Calculated properties

With r2SCAN meta-GGA, we obtain for the (10-11) facet of Sr3(AsO4)2 (strontium arsenate) (R-3m, no. 166) (terminated by a half layer of Sr, with Sr and O beneath) an occupied surface-state energy relative to the VBM of 0.28 eV and a mean of the two principal surface stresses (tension positive) of 0.3 N/m.